According to DFT (PBEsol), RhCu5 (P2/m) has a formation energy of 0.0 eV per atom. According to SevenNet-l3i5 (machine-learned potential), Al5Sb3Se3 (No. 25) (+0.8% uniaxial strain along [010]) has an energy relative to the unstrained cell of 0.299 meV/atom and a uniaxial stress, positive in tension of 0.406 GPa. According to r2SCAN meta-GGA, RhCu3 (No. 139) (+1.2% shear strain between [100] and [001]) has a density of states within about 0.2 eV of the Fermi level of 0.590 states/eV per atom, a mean Fermi velocity of 2.271 10⁵ m/s, an energy relative to the unstrained cell of 0.543 meV/atom and a shear stress of 1.168 GPa. At the HSE06 hybrid DFT level, TiIr2 (Pnma) shows a theoretical band gap of 0.0 eV. According to DFT (PBEsol), CdSnZn2Te4 (No. 82) has a formation energy of -0.2 eV per atom. At the r2SCAN meta-GGA level, La5TiSe4 (No. 87) shows a density of states within about 0.2 eV of the Fermi level of 0.592 states/eV per atom, a spin polarisation near the Fermi level of -21.00 % and a largest spin moment on one atom of 2.538 μB. At the PET-OMat-S (machine-learned potential) level, Ir2PtNiSi4 (Amm2) shows a bulk modulus of 201 GPa. At the TASK level, Sr2LaTaO6 (No. 148) shows an onset of strong absorption (10 per μm) of 5.736 eV, a reflectance at 589 nm of 10.01 %, a refractive index at 589 nm of 1.926, an extinction coefficient at 589 nm of 0.000, a refractive index at 193 nm of 2.647 and an extinction coefficient at 193 nm of 0.964.